* OH-terminated amorphous HfO₂ (6.7 OH nm⁻²), O atom (bonded to H and C, and to Hf of the surface) of intact adsorbed CF3COOH, surface coverage 0.84 nm⁻²: r2SCAN+rVV10 (remark: one small patch, and a learned potential made the glass; at best metastable, as a reacted form is lower; a bond of the surface opens) O–H bond length 0.97 angstrom, O–C bond length 1.53 angstrom, distance from adsorbate O to the bonded surface Hf atom 2.32 angstrom, height relative to the topmost heavy atom of the surface before adsorption -1.1 angstrom
* SiO₂(101) (α-cristobalite, single SiOH: 4.9 nm⁻²), O atom (in C12H15HfO; bonded to H and Hf; accepting 2 H bonds from O) of the adsorbed product of the step O-Hf(MeCp)2(OMe)* + H2O → O-Hf(MeCp)2(OH)* + MeOH (earlier: Hf(MeCp)2Me(OMe) binds at O-H and loses Me as CH4), surface coverage 0.61 nm⁻²: r2SCAN+rVV10 (remark: the product may have lower forms) O–H bond length 0.96 angstrom, O–Hf bond length 2.04 angstrom, shortest H···acceptor distance among hydrogen bonds accepted from O 1.74 angstrom, height relative to the topmost heavy atom of the surface before adsorption 1.4 angstrom
* hydroxylated α-Al₂O₃(0001) surface with 15.3 bridging OH groups per nm², surface O atom (bonded to H and 2 Al, and to Al of the adsorbate; donating 2 H bonds to O; 0.2 Å above the adsorbate-free surface's top heavy atom) beside intact adsorbed AlMe3, surface coverage 0.73 nm⁻²: r2SCAN+rVV10 O–H bond length 0.99 angstrom, shortest O–Al bond length 1.90 angstrom, maximum bond distance r_max(O–Al) 2.17 angstrom, length of the O-Al bond to the adsorbed species 1.93 angstrom, r(H···O) of the shortest donated H-bond 2.03 angstrom